formula & symmetry & case & functional & remark & result \\
\hline
tetragonal InLaMgZn₂ & I4̄m2, tetragonal & - & HSE & - & density of states within about 0.2 eV of the Fermi level 0.459 states/eV per atom \\
rhombohedral InN₈Sc₅Y₂ & R3m, rhombohedral & neutral N monovacancy (site 6 of 8), 48-site supercell & r²SCAN & - & mean outward shift of the defect site's first shell of neighbours 0.063 Å; largest shift of a host atom 0.141 Å \\
Nb5V & C2/m & (010) surface, 20.4 Å film & HSE12s & doubtful: it includes the strain energy of another functional's geometry & surface energy 2.1 J/m2 \\
tetragonal NSc₂Sn₂Ti₂ & I4/mmm, tetragonal & (001) slab, thickness t = 22.1 Å & WC & - & work function 3.3 eV \\
trigonal C₂Ge₂TiV₃ & P3m1, trigonal & neutral vanadium monovacancy (site 3 of 3), 32-atom simulation cell, with respect to the elemental phases & LDA & doubtful: it includes the strain energy of another functional's geometry & formation energy 3.6 eV \\
tetragonal Cd₂Pd₉Ta & P4/mmm, tetragonal & - & r²SCAN & - & volume 16 Å³/atom \\
tetragonal Mg₅Ni & P4/mmm, tetragonal & (110) slab, thickness t = 8.8 Å & TASK & - & work function 3.6 eV \\
hexagonal BaPtZn & P6₃/mmc, hexagonal & neutral Ba monovacancy (site 2 of 2), 36-site supercell & r²SCAN & - & mean outward shift of the defect site's first shell of neighbours -0.050 Å; largest shift of a host atom 0.264 Å \\
tetragonal PtV₂ & I4/mmm, tetragonal & (110) slab, thickness t = 9.3 Å & r²SCAN & - & mean distance to the nearest neighbour 2.560 Å; distance between the film's outermost nuclei 7.578 Å; shortest distance between two atoms 2.500 Å \\
monoclinic AlAu₂Pd₃ & C2/m, monoclinic & neutral Al monovacancy, 36-atom simulation cell, with respect to the elemental phases & GGA-PBEsol & - & formation energy 3.3 eV \\
orthorhombic MoSe₃TeW & Pmm2, orthorhombic & neutral W-on-Mo antisite (site 1 of 2), 24-atom simulation cell, with respect to the elemental phases & HSE & doubtful: it includes the strain energy of another functional's geometry & formation energy 0.4 eV \\
wurtzite-derived Mg₂N₃Sb & - & (110) slab, thickness t = 15.4 Å & HISS+SOC & - & computed smallest direct gap 3.080 eV \\